Simulation summary

Q: What does r2SCAN+U shifted to the HSE06 gap give for Co₂MgCaF₈ (Cmmm)?
A: The photon energy at which the direct absorption coefficient reaches 1 μm⁻¹ is 7.18 eV, the calculated optical absorption onset relative to E_g is 2.04 eV, the photon energy at which the direct absorption coefficient reaches 10 μm⁻¹ is 7.49 eV, the direct-transition absorption coefficient α(589 nm) is 0.00 per μm and the photovoltaic efficiency limit of a 0.5 μm film from direct optical transitions is 0.0 %.

Q: What does r2SCAN+rVV10 shifted to the HSE06 gap give for C₁₀H₁₃BrN₂O₄ (P2₁)?
A: The photon energy at which the direct absorption coefficient reaches 1 μm⁻¹ is 3.33 eV, the calculated optical absorption onset relative to E_g is 0.21 eV, the photon energy at which the direct absorption coefficient reaches 10 μm⁻¹ is 4.04 eV, the direct-transition absorption coefficient α(589 nm) is 0.00 per μm and the photovoltaic efficiency limit of a 0.5 μm film from direct optical transitions is 2.1 %.

Q: What does r2SCAN shifted to the HSE06 gap give for SnBaSi₂O₆ (Cmcm)?
A: The photon energy at which the direct absorption coefficient reaches 1 μm⁻¹ is 4.99 eV, the calculated optical absorption onset relative to E_g is 0.34 eV, the photon energy at which the direct absorption coefficient reaches 10 μm⁻¹ is 5.00 eV, the direct-transition absorption coefficient α(589 nm) is 0.00 per μm and the photovoltaic efficiency limit of a 0.5 μm film from direct optical transitions is 0.0 %.

Q: What does r2SCAN+rVV10 shifted to the HSE06 gap give for PdBa₂Cl₆ (P2₁/c)?
A: The photon energy at which the direct absorption coefficient reaches 1 μm⁻¹ is 3.36 eV, the calculated optical absorption onset relative to E_g is 0.07 eV, the photon energy at which the direct absorption coefficient reaches 10 μm⁻¹ is 3.40 eV, the direct-transition absorption coefficient α(589 nm) is 0.00 per μm and the photovoltaic efficiency limit of a 0.5 μm film from direct optical transitions is 1.9 %.

Q: What does r2SCAN+U shifted to the HSE06 gap give for CoNaFr₂F₆ (C2/m)?
A: The photon energy at which the direct absorption coefficient reaches 1 μm⁻¹ is 4.44 eV, the calculated optical absorption onset relative to E_g is 0.47 eV, the photon energy at which the direct absorption coefficient reaches 10 μm⁻¹ is 5.01 eV, the direct-transition absorption coefficient α(589 nm) is 0.00 per μm and the photovoltaic efficiency limit of a 0.5 μm film from direct optical transitions is 0.0 %.

Task: estimate the r2SCAN shifted to the HSE06 gap + spin-orbit coupling result for Cs2BaPa2O7 (I4/mmm).
Answer: photon energy at which the direct absorption coefficient reaches 1 μm⁻¹ 5.04 eV, calculated optical absorption onset relative to E_g 0.57 eV, photon energy at which the direct absorption coefficient reaches 10 μm⁻¹ 5.83 eV, direct-transition absorption coefficient α(589 nm) 0.00 per μm and photovoltaic efficiency limit of a 0.5 μm film from direct optical transitions 0.0 %

Task: estimate the r2SCAN shifted to the HSE06 gap result for MgCu₂O₃ (Pmmn).
Answer: photon energy at which the direct absorption coefficient reaches 1 μm⁻¹ 3.66 eV, calculated optical absorption onset relative to E_g 0.08 eV, photon energy at which the direct absorption coefficient reaches 10 μm⁻¹ 3.67 eV, direct-transition absorption coefficient α(589 nm) 0.00 per μm and photovoltaic efficiency limit of a 0.5 μm film from direct optical transitions 0.7 %

Task: estimate the r2SCAN shifted to the HSE06 gap result for Sn₂Ga₂Ca₃SiO₁₂ (I4₁/acd).
Answer: photon energy at which the direct absorption coefficient reaches 1 μm⁻¹ 5.13 eV, calculated optical absorption onset relative to E_g 0.27 eV, photon energy at which the direct absorption coefficient reaches 10 μm⁻¹ 5.85 eV, direct-transition absorption coefficient α(589 nm) 0.00 per μm and photovoltaic efficiency limit of a 0.5 μm film from direct optical transitions 0.0 %

Q: What does r2SCAN+rVV10 shifted to the HSE06 gap give for AsOF (Cc)?
A: The photon energy at which the direct absorption coefficient reaches 1 μm⁻¹ is 5.57 eV, the calculated optical absorption onset relative to E_g is 0.05 eV, the photon energy at which the direct absorption coefficient reaches 10 μm⁻¹ is 5.82 eV, the direct-transition absorption coefficient α(589 nm) is 0.00 per μm and the photovoltaic efficiency limit of a 0.5 μm film from direct optical transitions is 0.0 %.

Q: What does r2SCAN shifted to the HSE06 gap + spin-orbit coupling give for Ba₂HOAt (C2/m)?
A: The photon energy at which the direct absorption coefficient reaches 1 μm⁻¹ is 3.85 eV, the calculated optical absorption onset relative to E_g is 0.05 eV, the photon energy at which the direct absorption coefficient reaches 10 μm⁻¹ is 4.25 eV, the direct-transition absorption coefficient α(589 nm) is 0.00 per μm and the photovoltaic efficiency limit of a 0.5 μm film from direct optical transitions is 0.2 %.

Task: estimate the r2SCAN+U shifted to the HSE06 gap result for K2MnIn2O6 (C2/m).
Answer: photon energy at which the direct absorption coefficient reaches 1 μm⁻¹ 3.97 eV, calculated optical absorption onset relative to E_g 0.17 eV, photon energy at which the direct absorption coefficient reaches 10 μm⁻¹ 4.21 eV, direct-transition absorption coefficient α(589 nm) 0.00 per μm and photovoltaic efficiency limit of a 0.5 μm film from direct optical transitions 0.0 %

Q: What does r2SCAN+U+rVV10 shifted to the HSE06 gap give for KMnInBr4 (P21/m)?
A: The photon energy at which the direct absorption coefficient reaches 1 μm⁻¹ is 4.14 eV, the calculated optical absorption onset relative to E_g is 0.14 eV, the photon energy at which the direct absorption coefficient reaches 10 μm⁻¹ is 4.31 eV, the direct-transition absorption coefficient α(589 nm) is 0.00 per μm and the photovoltaic efficiency limit of a 0.5 μm film from direct optical transitions is 0.0 %.